{"compound": "orthorhombic BiSbS2I2", "space_group": "Pmn2_1", "system": "two-dimensional crystal, 1 layer", "method": "PBE+D3", "cleaving energy [J/m2]": 0.4}
{"compound": "MoSeTe", "space_group": "Pnma", "system": "sheet, 2 layers", "method": "LDA", "cleaving energy [J/m2]": 0.4}
{"compound": "rhombohedral BiSbSeTe2", "space_group": "R3m", "system": "two-dimensional crystal, 2 layers", "method": "PET-OMat-S+D3(BJ) (machine-learned potential)", "cleaving energy [J/m2]": 0.4}
{"compound": "ZrTe2", "space_group": "P-3m1", "system": "sheet, 3 layers", "method": "PBE+D3(BJ)", "cleaving energy [J/m2]": 0.6}
{"compound": "rhombohedral BiI3", "space_group": "R-3", "system": "sheet, 1 layer", "method": "SevenNet-0+D3(BJ) (machine-learned potential)", "cleaving energy [J/m2]": 0.2}
{"compound": "trigonal TiS2 (titanium sulfide)", "space_group": "P-3m1", "system": "two-dimensional crystal, 2 layers", "method": "PBE+D3(BJ)", "cleaving energy [J/m2]": 0.6}
{"compound": "InGaSe2", "space_group": "P-3m1", "system": "sheet, 1 layer", "method": "r²SCAN+D3(BJ)", "cleaving energy [J/m2]": 0.3}
{"compound": "rhombohedral Hg2AsI", "space_group": "R3m", "system": "two-dimensional crystal, 2 layers", "method": "r²SCAN+D4", "cleaving energy [J/m2]": 0.3}